DFT results

## AlGaTe3 (space group No. 9), +1% (100) biaxial strain
HSE12s results
theoretical smallest direct gap: 1.390 eV
energy relative to the unstrained cell: 1.099 meV/atom
mean in-plane stress, positive in tension: 0.526 GPa

## Pt3TeS2Se3 (space group No. 8)
HSE06+D3(BJ) results
theoretical band gap: 0.0 eV

## GaGeSb (space group No. 164)
DFT (LDA) results
volume: 26 Å³/atom

## Sn3Si2 (space group No. 44)
DFT (LDA) results
volume: 28 Å³/atom

## ZrTaC2 (space group P4mm), on the lattice of TiTaC2
MS2 results
density of states within about 0.4 eV of the Fermi level: 0.245 states/eV per atom

## YZrB4 (space group P6/mmm), 1 + 1 superlattice
DFT-r2SCAN results
resistivity from phonons at 300 K (in the basal plane): 8.407 μΩ cm
electron-phonon coupling constant λ: 0.280
electrons' mean free path at 300 K: 15.51 nm

## HgMg3Te2Se2 (space group No. 35)
PBEsol+D3(BJ) results
remark: doubtful: it includes the strain energy of another functional's geometry
energy of mixing from HgMg3Se4 and HgMg3Te4 in the P-43m structure: 15.93 meV/atom

## Na2TlPO4 (space group I-42m)
HLE16 results
remark: doubtful
hole mass (harmonic mean over directions): 1.286 m_e

## Ta3NbCr8 (space group P-4m2)
DFT-PBEsol results
volume: 13 Å³/atom

## V5Au (space group No. 65)
HISS results
lowest optical phonon at the zone centre (negative if imaginary): 133.3 cm⁻¹

## Sr2FeCuO6 (space group No. 148), lattice fixed to that of Sr2FeAuO6
AM05 results
magnetic moment: 0.4 μB/atom

## Cs2SnCl4Br2 (space group No. 139)
MS-PBEl results
electron effective mass: 0.75 m_e